When Nb on Al's site in α-Al2O3 (R-3c) (in its lowest form at each charge) is calculated with HSE (remark: not checked against measurements), the Ω_rel at q = 0 is 10.5 Å3. We ran a collision-limit estimate on PBE0-D3(BJ) on the gas-phase reaction [WBr5]2 → 2 WBr5 (remark: not checked against measurements; a ground state's spin is unsure; spin-orbit coupling is treated only roughly; at the collision or kT/h limit) and found that its log10 of an upper bound on the high-pressure rate constant in s⁻¹ at 300 °C is 13.1. When H2O2-mediated Zr–O bond scission in the ZrO2 model cluster Zr(OH)2F-OZr(OH)3 in water without cleavage of the etchant's O–O bond (3 additional explicit waters, etchant concentration 1 mol/L, via initial coordination of the entering group to the metal) is calculated with LC-ωPBE-D3(BJ)/SMD//B3LYP-D4 (remark: this method missed its lab check; a lower path may exist; the metal has fewer neighbors than in many solids, so may react far more easily than its film; the metal may hold too few waters; ωB97M-V's barriers on metals are below measured ones; forms with a further bridge, which can be much lower, were left out), the largest free energy barrier at 25 °C measured from the reactants or any preceding on- or off-pathway minimum is 96.5 kJ/mol and the log₁₀(k_TST/s⁻¹) per bond (25 °C, [etchant] = 1 M) is -4.1. We ran RPBE on rescaled r2SCAN geometries on cleavage along the (111) plane of purple plague (Fm-3m) (CaF2-type, interlayer spacing 1.73 Å at the cut, Al termination on both faces) (remark: not checked against measurements) and found that its work of cleavage into two relaxed (1×1) surfaces is 1.90 J m-2, its ideal work of separation W_sep to create two unrelaxed surfaces is 1.955 J m-2 and its ideal cleavage strength (rigid separation, estimated at the opening where the r2SCAN stress peaks) is 14.4 GPa. When a Br atom (in Br3Hf; bonded to Hf) of reacted HfBr4 (split into Br3Hf (on Hf and O) and Br (on Hf)) on hydroxylated monoclinic HfO2(-111), with 2.3 terminal OH and 2.3 bridging OH per nm² (coverage 0.76 per nm²) is calculated with r2SCAN+rVV10 (remark: other products may be lower), the Br-Hf bond distance is 2.50 Å and the height above the topmost non-hydrogen atom of the adsorbate-free surface is 2.7 Å. We ran r2SCAN+rVV10 on NaCl-type AlN with hafnium substituting for 8.33% of the cations and carbon for 8.33% of the anions (0 GPa, Al44Hf4C4N44 quasirandom supercell, single configuration) (remark: the same calculation in HSE06 missed its lab check) and found that its computed VBM–CBM gap (counting any defect levels) is 2.5 eV. When a Zn atom (bonded to 4 O; 3.34 Å from the defect) at an O vacancy holding one H (charge +1; as H on metal; the missing O was bonded to 4 In; nearest metals In at 2.1 Å, In at 2.2 Å, In at 2.2 Å, In at 2.4 Å and Zn at 3.5 Å) in amorphous In-Zn mixed oxide with a molar In-to-Zn ratio of 1:1 is calculated with HSE06 on r2SCAN geometries (remark: such values missed their lab check; a learned potential made the glass), the zinc-67 quadrupolar coupling C_Q is 24.7 MHz. When the Na_In defect in bixbyite indium oxide (global-minimum configuration found for each charge state) is calculated with HSE (remark: not checked against measurements), the Ω_rel at q = 0 is 2.7 Å3, the lower bound over defect orientations of the formation energy change per unit tensile biaxial strain in the (001) plane, defect charge 0 is -98 meV/%, the (dE_f/dε_∥)_max over orientations, (001) biaxial strain, tension positive, q = 0 is 92 meV/%, the rate of change of the formation energy with uniaxial-stress tensile strain along [110], q = 0, lowest value over orientations is -33 meV/% and the dE_f/dε for uniaxial stress ∥ [110] (ε > 0 in tension, q = 0, max. over orientations) is 74 meV/%. When scission of chemisorbed CH3CH(CH3)CH(CH3)CH3 into adsorbed CH3CH(CH3)C(CH3)CH3 and adsorbed H on CsCl-type RuSi(110) with Ru/Si termination is calculated with harmonic transition-state theory on optB88-vdW//rev-vdW-DF2 (remark: the same calculation in rev-vdW-DF2 missed its lab check on barriers; the barrier may be too low, as DFT didn't follow the whole path), the decadic logarithm of the forward rate coefficient in s⁻¹ at 200 °C is -2.4, the decadic logarithm of the forward rate coefficient in s⁻¹ at 300 °C is 0.1, the decadic logarithm of the forward rate coefficient in s⁻¹ at 400 °C is 1.9, the log10 of the reverse rate coefficient in s⁻¹ per surface site at 300 °C, for unit coverages of the reacting species is 5.4 and the reactive sticking coefficient at 300 °C (log10) is -10.4. When EtOH adsorbed on a free monolayer of MoS2, with one top S in 16 missing (coverage 0.72 per nm², intact) is calculated with r2SCAN+rVV10, the net QTAIM charge of the adsorbate is -0.01 e and the vacuum level shift ΔE_vac due to adsorption is -0.23 eV. When COS adsorbed on α-quartz SiO2(0001) with 9.7 geminal silanols per nm² (coverage 0.70 per nm², intact) is calculated with rev-vdW-DF2//r2SCAN+rVV10 (remark: the same calculation in r2SCAN+rVV10 missed its lab check), the adsorption energy E_ads (negative = exothermic) is -0.19 eV. We ran r2SCAN with semicore states on an O atom (bonded to 1 In and 2 Ga at 1.83 to 2.16 Å) (the lower in coupling of 2 such) in amorphous InGaZnO4 generated with a cooling rate of 3 K/ps (quenched, defect-free, sample ID 1) (remark: such values missed their lab check; a learned potential made the glass) and found that its C_Q (e²qQ/h) of ¹⁷O is 4.13 MHz. We ran PBE0-D3(BJ)//ωB97X-D3(BJ) on the gas-phase ligand exchange Ir(acac)(CO)2 + SiH3N(CH3)2 → Ir(N(CH3)2)(CO)2 + SiH3OC(CH3)(CHC(CH3)(O)) (acac: acetylacetonate) (remark: not checked against measurements; a far lower saddle may exist) and found that its relative enthalpy ΔH of the singlet TS in step 2 of 2 at 298 K (separated reactants as zero) is 77.0 kJ/mol. We ran GGA-PBEsol on Sr-site-substituted SrTiO3 in the perovskite structure (3 Ba per 4 f.u.) (lowest arrangement found, (001) film at -1% biaxial strain, space group Pm, pseudocubic axes a ≤ b, single domain at 0 K and fixed strain) (remark: the same calculation in r2SCAN+rVV10 missed its lab check; functionals give different space groups; for one orientation of the dopants; the cell is polar, so this may be a frozen ferroelectric's response; omits the quantum motion that keeps real SrTiO3 non-polar) and found that its ΔD/(ε_0 ΔE) normal to the film between E = ±1 MV/cm is 38.7, its induced OOP polarization at 1 MV/cm (dielectrically stiffer sense) is 3.11 μC/cm² and its electrostatic energy density stored at 1 MV/cm in the dielectrically stiffer direction along the film normal is 1.53 J/cm³. When the Ti_Si–F_C complex in 4H-silicon carbide (polytype 4H, defect charge -1, local symmetry C1) is calculated with RPBE at r2SCAN's lattice, the length of the defect's F-Si bond is 1.634 Å. When HN(CH3)2/CoSi(100) with mixed Co/Si termination is calculated with r2SCAN+rVV10//rev-vdW-DF2 (remark: the same calculation in rev-vdW-DF2 missed its lab check; the slab's lower magnetic state isn't used), the E_ads (negative if bound) is -1.64 eV and the formation energy E_f with respect to gaseous CH4, NH3 and H2 is 0.47 eV. When Al(CH3CH(CH2)CH3)(acac)* → Al(acac)* + CH3CH(CH2)CH3* on the Al/Ir-terminated IrAl(110) surface (acac: acetylacetonate) is calculated with rev-vdW-DF2 (remark: this method puts whole depositions too far uphill), the ΔE_rxn (species adsorbed separately) is 0.19 eV. When the Zn_i defect in zinc-blende Si0.5Ge0.5 (F-43m) (ordered alloy, lowest-energy configuration for each charge state) is calculated with DD-r2SCAN (remark: not checked against measurements), the (0/1+) level relative to the valence band maximum is 0.46 eV, the rate of change with pressure of E_T − E_V for the (+1/0) level is 0 meV/GPa and the d(E_C − E_T)/dp, +1/0 level is -17 meV/GPa. When the gas-phase ligand exchange Ru(C2H5)Cp(CO)2 + SiH2Cl2 → RuCpCl(CO)2 + SiH2ClCH2CH3 is calculated with ωB97M-V//ωB97X-D3(BJ) (remark: not checked against measurements), the ΔH_r(T = 298 K) is -10.5 kJ/mol, the Gibbs free energy change for the reaction at 100 °C and 1 bar is -16.4 kJ/mol, the Gibbs free energy change for the reaction at 200 °C and 1 bar is -17.8 kJ/mol, the Gibbs free energy change for the reaction at 300 °C and 1 bar is -19.1 kJ/mol and the Gibbs free energy change for the reaction at 400 °C and 1 bar is -20.5 kJ/mol. When a cluster of 4 Cu atoms on a WS2 monolayer (no reaction with the surface) is calculated with GGA-PBEsol (remark: the same calculation in r2SCAN+rVV10 missed its lab check), the energy of the heaped or upright form less the flat-lying form is 0.07 eV. We ran r2SCAN + transition-state theory on H_i defect in amorphous In-Ga-Zn oxide, cation ratio In:Ga:Zn = 1:3:2 (168-atom model no. 5) (remark: a learned potential made the glass; not checked against measurements) and found that its proton/deuteron diffusivity ratio (100 °C) is 1.8, its proton/deuteron diffusivity ratio (200 °C) is 1.8, its proton/deuteron diffusivity ratio (300 °C) is 1.8 and its proton/deuteron diffusivity ratio (400 °C) is 1.7. We ran transition-state theory on r2SCAN+rVV10 on MoO2Cl2 adsorbed on a full inhibitor layer of dichlorodimethylsilane (bound by SiMe2Cl2 → SiC2H6* + 2 Cl*; 2.0 per nm²) on clean tungsten (110) surface (supercell area of 1.48 nm²) (remark: not checked against measurements; the inhibitors move aside, over an unknown barrier; with estimated vibrations) and found that its activation energy for molecular desorption from the Arrhenius equation at 400 °C is 2.99 eV, its lg(A/s⁻¹) for desorption of the undissociated molecule, T = 400 °C is 18.0, its log10 of the molecular desorption rate constant in s⁻¹ at 250 °C is -10.8, its log10 of the molecular desorption rate constant in s⁻¹ at 400 °C is -4.4 and its log10 of the molecular desorption rate constant in s⁻¹ at 550 °C is -0.3. When the reaction CH2C(CH2)NH2* → CH2C(CH2)NH* + H* on Al-terminated θ-CuAl2(001) is calculated with harmonic transition-state theory on rev-vdW-DF2 (remark: this method missed its lab check on barriers), the decadic logarithm of the forward rate coefficient in s⁻¹ at 200 °C is 3.8, the decadic logarithm of the forward rate coefficient in s⁻¹ at 300 °C is 5.3 and the decadic logarithm of the forward rate coefficient in s⁻¹ at 400 °C is 6.3. We ran rev-vdW-DF2 on SiH3CH3(a) → CH3(a) + SiH3(a) at the Si-terminated MoSi2(112) surface, tetragonal polymorph (remark: this method missed its lab check; the surface itself rearranges) and found that its activation barrier relative to the adsorbed reactant is 1.24 eV and its apparent activation energy relative to the gas-phase reactant is 0.93 eV. We ran RPBE//rev-vdW-DF2 on adsorbed CH3N on the Si-terminated (011) facet of PtSi (axes chosen so that b < a < c) (remark: the same calculation in rev-vdW-DF2 missed its lab check; the surface itself rearranges) and found that its formation energy E_f with respect to gaseous CH4, NH3 and H2 is 1.56 eV. We ran HSE06 on r2SCAN geometries on an O atom (of a hydroxyl; neighbours Ga at 1.94 Å (which has 4 O), Zn at 2.06 Å (4 O), In at 2.57 Å (6 O); H at 0.970 Å; 0.97 Å from the defect) at interstitial H (charge -1; as a hydroxyl; nearest metals Ga at 2.5 Å, Zn at 2.7 Å, In at 2.8 Å, Ga at 3.4 Å and Zn at 3.6 Å) in amorphous phase of In-Ga-Zn-O with 1:1:4 cation stoichiometry (remark: such values missed their lab check; a learned potential made the glass; metals trap two of the electrons, and in HSE06 such forms are almost never as stable as charge +1; includes a lasting rearrangement of the glass) and found that its C_Q (e²qQ/h) of ¹⁷O is -6.27 MHz and its electric-field-gradient (EFG) asymmetry η is 0.30. We ran LAK on r2SCAN geometries on an O atom (bonded to 2 In and 1 Ga; 3.87 Å from the defect) at an O vacancy holding one H (charge +1; as H on metal; the missing O was bonded to 1 In, 1 Ga and 2 Zn; nearest metals Ga at 1.7 Å, Zn at 2.1 Å, In at 2.5 Å, Zn at 2.8 Å and Zn at 3.5 Å) in amorphous In-Ga-Zn oxide (In:Ga:Zn = 4:2:3) (remark: such values missed their lab check; a learned potential made the glass) and found that its C_Q (e²qQ/h) of ¹⁷O is -3.98 MHz. When gaseous Se2 (name: diselenium) is calculated with PBE0-D3(BJ)//ωB97X-D3(BJ) (remark: this method's mean absolute error is over its lab check's limit), the EA_ad is 1.88 eV. We ran detailed balance with unit sticking on RPBE//rev-vdW-DF2 on CH3 adspecies on the Si termination of NbSi2(10-12) (remark: the same calculation in rev-vdW-DF2 missed its lab check on binding energies) and found that its log10(k_des/s⁻¹) at 200 °C is -3.7, its log10(k_des/s⁻¹) at 300 °C is -0.2 and its log10(k_des/s⁻¹) at 400 °C is 2.3. We ran a mean-field microkinetic model on r2SCAN+rVV10//rev-vdW-DF2 (worse than guessing on published processes) on thermal ALD of Cu on Cu(111) from Cu(dmap)2, then SiH4 (doses: 10 Pa for 2 s then 100 Pa for 10 s, with 5 s purges, dmap: 1-dimethylamino-2-propoxide) (remark: this model missed its lab check; depends on steps whose barriers are unknown; the precursor already loosens a ligand as it lands; the model has no sink for the precursor's carbon, so any that stays limits growth; unlimited, CVD-like growth from an endless supply of gas, with solid SiC favoured) and found that its net Cu growth per cycle at 300 °C is 82000 atoms/nm² and its net Cu growth per cycle at 400 °C is 120000 atoms/nm². We ran PBEsol on HSE06 geometries on Ge on Si's site next to interstitial Fe in diamond cubic Si (Fd-3m) (charge +1, spin 3/2, about Cs symmetry) and found that its total spin population on the Fe atoms is 2.08 electrons, its total spin population on the Ge atoms is 0.00 electrons and its total spin population on the Si atoms is 0.92 electrons. We ran CCSD(T)//ωB97X-D3(BJ) on the electron-induced loss of a singly charged fluorine cation from gas-phase TeOF3 leaving neutral TeOF2 and 2 free electrons (remark: not checked against measurements) and found that its 0 K thermochemical threshold energy is 19.11 eV.